Simulation summary

Within DFT (PBE), ZrTiN2 in P4/mmm (+1% strain along the [001] axis, no transverse cell relaxation) is found to have a density of states within about 0.2 eV of the Fermi level of 0.438 states/eV per atom, an energy relative to the unstrained cell of 1.504 meV/atom and a uniaxial stress, positive in tension of 4.902 GPa. Within PBE+D3(BJ), Nb2PAsS6 in Cm is found to have a density of states within about 0.2 eV of the Fermi level of 0.401 states/eV per atom. CdAsTe3 in C2/m (on the lattice of CdPTe3) was studied in PBE+D3(BJ) (remark: doubtful), where its density of states within about 0.2 eV of the Fermi level equals 0.269 states/eV per atom. PbSiGe2 in P-4m2 (on the lattice of SnSiGe2) was studied in DFT (PBEsol), where its density of states within about 0.2 eV of the Fermi level equals 0.080 states/eV per atom.